DFT results

We ran r2SCAN on a Mn-on-Nb substitution in CNb<sub>2</sub> (space group P-3m1, trigonal) (substituted fraction x = 1/18) and found that its substitution energy is 1.27 eV.